Calculated properties

Task: estimate the r²SCAN result for rhombohedral Ca-Ag-Al compound Ca₃Ag₂Al₇ [R-3m, no. 166].
Answer: calcium phonon band centre 169 1/cm, silver phonon band centre 97 1/cm and aluminum phonon band centre 224 1/cm